Si-site Ti at the commensurate tetragonal WSi2(110)/TiN(111) heterointerface, N-terminated on the TiN side, substituting on the most open Si site, one solute atom per 0.71 nm², matched at 4:9 surface cells, rotated by 0.2°, TiN strained by 1.2% and 0.4%
functional: r2SCAN
remark: not checked against measurements; an idealized interface, with no sites tried inside the TiN; the solute relaxes over 1 Å off that site
segregation energy E_seg (zero: solute substituting in bulk WSi2, negative: bound): -1.99 eV